Computed values

crystal, case, theory, remark, result
a-InGaZnO4, "Zn atom (bonded to 4 O at 1.91 to 2.11 Å), defect-free, melt-quenched sample 5", HSE06 on r2SCAN geometries, such values missed their lab check; a learned potential made the glass, quadrupole coupling C_Q of ⁶⁷Zn 24.6 MHz
amorphous In-Ga-Zn oxide (In:Ga:Zn = 5:1:3), "Zn atom (bonded to 5 O; 2.62 Å from the defect) at interstitial H (charge -1; as a hydroxyl; nearest metals Zn at 2.3 Å, Zn at 2.6 Å, Zn at 2.6 Å, In at 2.7 Å and Ga at 3.0 Å)", LAK on r2SCAN geometries, "such values missed their lab check; a learned potential made the glass; it may ionize in a larger cell; metals trap two of the electrons, and in HSE06 such forms are almost never as stable as charge +1", quadrupole coupling C_Q of ⁶⁷Zn 16.2 MHz
amorphous InGaZnO_x (In/Ga/Zn molar ratio 1/1/2), "Zn atom (neighbours O at 2.04, 2.05, 2.17, 2.27 and 2.39 Å; H at 1.82 Å; nearest metal In at 3.10 Å; 1.82 Å from the defect) at interstitial H (charge -1; as H on metal; nearest metals Zn at 1.8 Å, In at 1.9 Å, Zn at 2.9 Å, Ga at 3.0 Å and Zn at 3.2 Å)", LAK on r2SCAN geometries, "such values missed their lab check; a learned potential made the glass; usually not the lowest form at this charge; the sign means little, as η is near 1", quadrupole coupling C_Q of ⁶⁷Zn -11.8 MHz; field-gradient asymmetry η 0.94
amorphous Ga-Zn oxide (Ga:Zn = 1:5), "Zn atom (bonded to 4 O at 1.93 to 2.04 Å) (the higher in coupling of 2 such), defect-free, quenched sample 2", LAK on r2SCAN geometries, such values missed their lab check; a learned potential made the glass, quadrupole coupling C_Q of ⁶⁷Zn 23.0 MHz
amorphous InGaZnO_x (In/Ga/Zn molar ratio 3/1/2), "Zn atom (bonded to 4 O; 2.62 Å from the defect) at interstitial H (charge -1; as a hydroxyl; nearest metals Zn at 2.5 Å, Ga at 2.6 Å, Zn at 2.6 Å, Zn at 2.6 Å and In at 2.7 Å)", LAK on r2SCAN geometries, "such values missed their lab check; a learned potential made the glass; it may ionize in a larger cell; metals trap two of the electrons, and in HSE06 such forms are almost never as stable as charge +1; includes a lasting rearrangement of the glass", quadrupole coupling C_Q of ⁶⁷Zn 17.0 MHz
amorphous InGaZnO_x (In/Ga/Zn molar ratio 1/1/4), "Zn atom (bonded to 4 O at 1.93 to 2.06 Å), defect-free, melt-quenched sample 4", HSE06 on r2SCAN geometries, such values missed their lab check; a learned potential made the glass, quadrupole coupling C_Q of ⁶⁷Zn -20.4 MHz
amorphous indium-zinc oxide (1:3 In:Zn), "Zn atom (bonded to 4 O; 3.21 Å from the defect) at an O vacancy (charge +2; the missing O was bonded to 2 In and 2 Zn; nearest metals In at 1.6 Å, Zn at 2.8 Å, In at 2.8 Å, Zn at 3.2 Å and Zn at 3.2 Å)", HSE06 on r2SCAN geometries, such values missed their lab check; a learned potential made the glass; includes a lasting rearrangement of the glass, quadrupole coupling C_Q of ⁶⁷Zn 13.8 MHz
amorphous In-Ga-Zn oxide (In:Ga:Zn = 5:1:6), "Zn atom (bonded to 3 O at 1.89 to 1.92 Å), defect-free, quenched sample 1", HSE06 on r2SCAN geometries, such values missed their lab check; a learned potential made the glass, quadrupole coupling C_Q of ⁶⁷Zn 50.9 MHz